First-principles data

Q: What does r2SCAN+rVV10 give for SrGa2Te4 [I422]?
A: The VB1–VB2 splitting is 0.05 eV.

Task: estimate the r2SCAN result for Ra₂SnO₄ [I4/mmm].
Answer: VB1–VB2 splitting 0.36 eV

Q: What does r2SCAN+rVV10 give for RaAg₂GeSe₄ [I222]?
A: The VB1–VB2 splitting is 1.50 eV.

Q: What does r2SCAN+rVV10 give for SrBiS₂F [P4/nmm]?
A: The VB1–VB2 splitting is 0.00 eV.

Task: estimate the r2SCAN result for YRhO₃ [Pnma].
Answer: VB1–VB2 splitting 0.00 eV

Task: estimate the r2SCAN result for yttrium selenide fluoride [Cmcm].
Answer: VB1–VB2 splitting 0.28 eV

Task: estimate the r2SCAN+rVV10 result for tungsten(IV) selenide [P-6m2].
Answer: VB1–VB2 splitting 1.33 eV

Task: estimate the r2SCAN result for LiBiAs₂O₇ [C2].
Answer: VB1–VB2 splitting 0.75 eV